[rMS-RPBEl] Hf4Fe3Pt (Pmmm), no spin: calculated band gap = 0.00 eV
[hybrid DFT (HSE06)] Ba1 Rh3 Sn2 (P6/mmm, hexagonal) (remark: without LO-TO splitting): highest zone-center phonon frequency = 239 cm-1
[TM] RbCaLuF6 (P-6): volume = 13.5 Å³/atom
[MGGAC] Fe1 Ni12 Pt3 (P4/mmm, tetragonal), pressure: 8 GPa: density of states within about 0.4 eV of the Fermi level = 0.907 states/eV per atom, spin polarisation near the Fermi level = -67.82 %, largest spin moment on one atom = 3.167 μB